PBEsol+D3(BJ) gives wurtzite MgSe (-1% biaxial strain in the (0001) plane) (remark: without LO-TO splitting) a maximum zone-center phonon frequency (no LO-TO splitting) of 309 cm^-1.